Calculated properties

When CsYSnCl6 [P312] (-0.75% biaxial strain in the (0001) plane) is calculated with DD-RSH-CAM, the theoretical minimum direct band gap is 6.593 eV.